First-principles data

Crystal & Space group & System & Functional & Result & observed \\
\hline
TaCoPtAl & Pmma & - & MACE-MPA-0 (machine-learned potential) & G$_H$ 66.34 GPa; E$_{Hill}$ 180.5 GPa; highest Γ-point phonon frequency of the simulation cell 332.3 cm-1; Poisson's ratio (Voigt–Reuss–Hill average) 0.361; longitudinal sound velocity v$_l$ (polycrystalline) 4.785 km/s; polycrystalline shear wave velocity 2.234 km/s & - \\
Re2S2TeSe & P-4m2 & 2 + 2 superlattice & PET-MAD-S 1.6 (machine-learned potential) & G$_H$ 47.73 GPa; E$_{Hill}$ 121.0 GPa; Poisson's ratio (Voigt–Reuss–Hill average) 0.267; longitudinal sound velocity v$_l$ (polycrystalline) 4.116 km/s; polycrystalline shear wave velocity 2.320 km/s; elastic-constant Debye temperature T$_D$ 282.8 K & - \\
Ta$_2$Nb$_2$C$_3$ (tantalum niobium carbide) & R3m & 4 + 4 superlattice & PET-OMat-S (machine-learned potential) & G$_H$ 138.5 GPa; E$_{Hill}$ 352.8 GPa; Poisson's ratio (Voigt–Reuss–Hill average) 0.273; longitudinal sound velocity v$_l$ (polycrystalline) 6.341 km/s; polycrystalline shear wave velocity 3.542 km/s; elastic-constant Debye temperature T$_D$ 505.3 K & - \\
AgCdCuS$_2$Se$_2$Sn & P$\bar{4}$ & 2 + 2 superlattice & MACE-MPA-0 (machine-learned potential) & G$_H$ 14.62 GPa; E$_{Hill}$ 39.84 GPa; Poisson's ratio (Voigt–Reuss–Hill average) 0.362; longitudinal sound velocity v$_l$ (polycrystalline) 3.633 km/s; polycrystalline shear wave velocity 1.689 km/s; elastic-constant Debye temperature T$_D$ 192.9 K & - \\
GeS$_2$ & I$\bar{4}$2d & - & DFT-PBEsol & G$_H$ 14.24 GPa; E$_{Hill}$ 35.04 GPa; C$_{11}$ 41.65 GPa; C$_{12}$ -1.36 GPa; C$_{13}$ 23.40 GPa; C$_{33}$ 41.22 GPa & GeS2 (amorphous): shear modulus = 6.06 GPa (glass, listed for glass transition range), Young's modulus = 20 GPa \\
Cr$_3$Mo$_3$Ge$_2$ (chromium molybdenum germanide) & R32 & 1 + 1 superlattice & SevenNet-0 (machine-learned potential) & G$_H$ 56.51 GPa; E$_{Hill}$ 156.8 GPa; highest Γ-point phonon frequency of the simulation cell 246.8 cm-1; Poisson's ratio (Voigt–Reuss–Hill average) 0.388; longitudinal sound velocity v$_l$ (polycrystalline) 5.863 km/s; polycrystalline shear wave velocity 2.512 km/s & - \\
ordered Cs$_{0.5}$Rb$_{0.5}$Mg$_{0.5}$Cd$_{0.5}$Sb & Pm & 2 + 2 superlattice & DFT-PBEsol & G$_H$ 11.72 GPa; E$_{Hill}$ 29.37 GPa; Poisson's ratio (Voigt–Reuss–Hill average) 0.253; longitudinal sound velocity v$_l$ (polycrystalline) 2.713 km/s; polycrystalline shear wave velocity 1.559 km/s; elastic-constant Debye temperature T$_D$ 158.6 K & - \\
Zr-Co-Ni-Pd compound Zr$_4$Co$_4$NiPd & Pmmn & 2 + 2 superlattice & EAM (force field) & G$_H$ 31.68 GPa; E$_{Hill}$ 88.90 GPa; Poisson's ratio (Voigt–Reuss–Hill average) 0.403; longitudinal sound velocity v$_l$ (polycrystalline) 4.932 km/s; polycrystalline shear wave velocity 1.988 km/s; elastic-constant Debye temperature T$_D$ 266.8 K & - \\
Co-Fe-Ag compound Co$_8$FeAg & P2/c & 2 + 2 superlattice & EAM (force field) & G$_H$ 50.16 GPa; E$_{Hill}$ 136.0 GPa; Poisson's ratio (Voigt–Reuss–Hill average) 0.355; longitudinal sound velocity v$_l$ (polycrystalline) 5.025 km/s; polycrystalline shear wave velocity 2.381 km/s; elastic-constant Debye temperature T$_D$ 349.2 K & - \\
Ir-Rh-Al compound IrRh$_2$Al$_3$ & P4/mmm & - & PET-OMat-S (machine-learned potential) & G$_H$ 97.46 GPa; E$_{Hill}$ 251.8 GPa; C$_{11}$ 308.2 GPa; C$_{12}$ 148.1 GPa; C$_{13}$ 150.1 GPa; C$_{33}$ 298.7 GPa & - \\
Ti-Cu-Ni compound Ti$_2$Cu$_5$Ni$_5$ & Pmmm & 1 + 1 superlattice & MACE-MPA-0 (machine-learned potential) & G$_H$ 65.72 GPa; E$_{Hill}$ 173.0 GPa; Poisson's ratio (Voigt–Reuss–Hill average) 0.316; longitudinal sound velocity v$_l$ (polycrystalline) 5.498 km/s; polycrystalline shear wave velocity 2.849 km/s; elastic-constant Debye temperature T$_D$ 413.8 K & - \\
Fe2CoAl2Ga2 & Fmmm & 1 + 1 superlattice & PET-OMat-S (machine-learned potential) & G$_H$ 93.92 GPa; E$_{Hill}$ 232.3 GPa; highest Γ-point phonon frequency of the simulation cell 383.6 cm-1; Poisson's ratio (Voigt–Reuss–Hill average) 0.237; longitudinal sound velocity v$_l$ (polycrystalline) 6.452 km/s; polycrystalline shear wave velocity 3.789 km/s & - \\